TiSnPtSe6 in Cm was studied in HSE06+D3(BJ), where its theoretical energy band gap equals 0.79 eV.
Within HSEsol, BaSr3Au2O4I2 in Cm is found to have a theoretical energy band gap of 3.49 eV.